DFT results

compound  symmetry  case  method  remark  formation energy [eV]
tetragonal Sc4Ru3Pd  No. 123  neutral vacancy on the Ru sublattice (site 3 of 3), 32-atom supercell, referenced to the pure elements  HSE06 hybrid DFT  doubtful: it includes the strain energy of another functional's geometry  1.87
rhombohedral Ti5Al2C2N  No. 166  neutral vacancy on the Al sublattice, 40-atom supercell, referenced to the pure elements  r2SCAN meta-GGA  -  3.18
BaIr2O6  P-31m  neutral O vacancy, 27-atom cell, from the pure elements  r2SCAN meta-GGA  doubtful  2.86
hexagonal LiSrP  No. 194  neutral vacancy on the Sr sublattice, 24-atom supercell, referenced to the pure elements  r2SCAN meta-GGA  -  4.56
trigonal HgZnSeTe  No. 156  neutral antisite Hg on the Zn sublattice (next to 4 Te), 32-atom supercell, referenced to the pure elements  MACE-MPA-0+D3(BJ) (machine-learned potential)  -  0.68
KHg2AlS4  I222  neutral Hg-on-Al antisite, 32-atom cell, from the pure elements  r2SCAN+rVV10  -  4.46
monoclinic H2MnAsO5  No. 15  neutral vacancy on the H sublattice, 36-atom supercell, referenced to the pure elements  r2SCAN meta-GGA  not the ground state; doubtful: it includes the strain energy of another functional's geometry  1.71
Hg2Zn4S5Se  P3m1  neutral Hg vacancy (site 2 of 2), 36-atom cell, from the pure elements  DFT-LDA  doubtful: it includes the strain energy of another functional's geometry  2.56
monoclinic PbSnSSe  No. 8  neutral vacancy on the Se sublattice (site 2 of 2), 36-atom supercell, referenced to the pure elements  SOGGA11  doubtful: it includes the strain energy of another functional's geometry  2.27
tetragonal Ti4CuAl  No. 123  neutral antisite Ti on the Cu sublattice, 24-atom supercell, referenced to the pure elements  DFT (PBEsol)  -  1.02
hexagonal Ti5Pt3  No. 193  neutral antisite Pt on the Ti sublattice (15-fold site), 32-atom cell, Ti-rich growth conditions  rVV10  doubtful: it includes the strain energy of another functional's geometry  1.55
hexagonal Cd3SSe2  No. 186  neutral Cd self-interstitial, 48-atom supercell, referenced to the pure elements  r2SCAN meta-GGA  doubtful  2.01
tetragonal Y4Rh3Au  No. 123  neutral vacancy on the Rh sublattice (site 1 of 2), 32-atom supercell, referenced to the pure elements  DFT (PBEsol)  -  1.71
cubic TaRhNi4  No. 216  neutral vacancy on the Ta sublattice, 24-atom supercell, referenced to the pure elements  HSE06 hybrid DFT  doubtful: it includes the strain energy of another functional's geometry  3.25
Y2PdGa  P21/m  neutral Pd vacancy, 32-atom cell, from the pure elements  SCAN+rVV10  doubtful: it includes the strain energy of another functional's geometry  2.71
rhombohedral Al4PAsSb2  No. 160  neutral antisite Al on the Sb sublattice (site 2 of 2), 32-atom supercell, referenced to the pure elements  TPSS  doubtful: it includes the strain energy of another functional's geometry  1.92
tetragonal Ta4CuTe4Se4  No. 119  neutral Cu self-interstitial, 26-atom supercell, referenced to the pure elements  r2SCAN+D3(BJ)-ATM+SOC  doubtful: it includes the strain energy of another functional's geometry  0.21
TaNb2Mo2Si10  Fmmm  neutral Mo vacancy, 45-atom cell, from the pure elements  vdW-DF3-opt1  doubtful: it includes the strain energy of another functional's geometry  4.62
cubic Sr3Nb4O12  No. 204  neutral vacancy on the Sr sublattice, 38-atom supercell, referenced to the pure elements  r2SCAN meta-GGA  doubtful  3.82
monoclinic WMoSSe3  No. 11  neutral antisite W on the Mo sublattice, 24-atom supercell, referenced to the pure elements  PET-OMat-S+D3(BJ) (machine-learned potential)  -  0.32
trigonal Fe2Si3  No. 164  neutral antisite Si on the Fe sublattice, 30-atom cell, Si-rich growth conditions  mBEEF  doubtful: it includes the strain energy of another functional's geometry  0.66
tetragonal Pt2PdNi9  No. 123  neutral vacancy on the Pd sublattice, 48-atom supercell, referenced to the pure elements  BEEF-vdW  doubtful: it includes the strain energy of another functional's geometry  1.21
tetragonal In2AlTe4  No. 121  neutral Al self-interstitial, 28-atom supercell, referenced to the pure elements  r2SCAN+rVV10+SOC  doubtful: it includes the strain energy of another functional's geometry  1.29
monoclinic CaY2HfAs4  No. 10  neutral vacancy on the As sublattice (next to 2 Ca, 1 Hf and 3 Y), 32-atom supercell, referenced to the pure elements  DFT (PBEsol)  -  2.64
Ni3CuAl2  Cmmm  neutral Al vacancy, 36-atom cell, from the pure elements  r2SCAN+rVV10  doubtful: it includes the strain energy of another functional's geometry  2.79
tetragonal Y4SnBi2  No. 122  neutral C interstitial defect, 28-atom supercell, referenced to the pure elements  DFT (PBEsol)  -  1.25
triclinic Cd4Hg3SeTe6  No. 1  neutral vacancy on the Te sublattice (site 1 of 6), 28-atom supercell, referenced to the pure elements  r2SCAN+rVV10+SOC  doubtful: it includes the strain energy of another functional's geometry  2.07
monoclinic CaMg5Se6  No. 12  neutral antisite Ca on the Mg sublattice (site 2 of 3), 36-atom supercell, referenced to the pure elements  r2SCAN meta-GGA  -  -1.57
triclinic Hf3Zr4CN6  No. 1  neutral vacancy on the Hf sublattice (site 1 of 3), 28-atom supercell, referenced to the pure elements  HSE06 hybrid DFT  doubtful: it includes the strain energy of another functional's geometry  2.47
Zn4SeTe3  P3m1  neutral Zn interstitial, 32-atom cell, from the pure elements  HSE06 hybrid DFT  doubtful: it includes the strain energy of another functional's geometry  2.23
K2MgC2O6  R-3m  neutral O vacancy, 44-atom cell, from the pure elements  DFT (PBEsol)  -  5.03
trigonal HfTa3V8  No. 156  neutral antisite Ta on the vanadium sublattice (site 3 of 4), 36-atom supercell, referenced to the pure elements  DFT (PBEsol)  -  0.38